Task: estimate the rev-vdW-DF2 result for (CH3)2NNH2/Pt(111) (remark: this method missed its lab check on binding energies).
Answer: harmonic free energy of adsorption at 10 Pa (200 °C) -0.42 eV, harmonic free energy of adsorption at 10 Pa (300 °C) -0.16 eV and harmonic free energy of adsorption at 10 Pa (400 °C) 0.10 eV

Task: estimate the optB88-vdW//rev-vdW-DF2 result for Al(C2H5)2Cp adsorbed on Al/Cu-terminated θ-CuAl2(101) (remark: the same calculation in rev-vdW-DF2 missed its lab check on binding energies).
Answer: harmonic free energy of adsorption at 10 Pa (200 °C) -0.08 eV, harmonic free energy of adsorption at 10 Pa (300 °C) 0.20 eV and harmonic free energy of adsorption at 10 Pa (400 °C) 0.48 eV

Task: estimate the optB88-vdW//rev-vdW-DF2 result for Al(dmap)(CH3)2 adsorbed on Al/Cu-terminated η2-CuAl(001) (axes b < c < a) (dmap: 1-dimethylamino-2-propoxide) (remark: the same calculation in rev-vdW-DF2 missed its lab check on binding energies).
Answer: harmonic free energy of adsorption at 10 Pa (200 °C) -0.45 eV, harmonic free energy of adsorption at 10 Pa (300 °C) -0.14 eV and harmonic free energy of adsorption at 10 Pa (400 °C) 0.17 eV

Task: estimate the rev-vdW-DF2 result for ZrCp2Cl2 adsorbed on Al-terminated D023-ZrAl3(110) (remark: this method missed its lab check on binding energies).
Answer: harmonic free energy of adsorption at 10 Pa (200 °C) 0.36 eV, harmonic free energy of adsorption at 10 Pa (300 °C) 0.63 eV and harmonic free energy of adsorption at 10 Pa (400 °C) 0.89 eV